{"formula": "amorphous SiO2 bearing 4.1 OH groups per square nanometer", "case": "C atom (in a molecule with no bond to the surface; bonded to 3 F and C; one of 2 alike) of intact adsorbed hexafluoroacetylacetone (enol), θ = 0.69 nm⁻²", "xc": "PBEsol ΔSCF on r2SCAN+rVV10 geometries", "remark": "its lab check passed, but had no case like this; one small patch, and a learned potential made the glass; the surface is metastable, as it has a lower form", "C 1s core ionization energy (relative to the vacuum level of the surface with no adsorbate, calibrated using one experimental peak) [eV]": 298.15}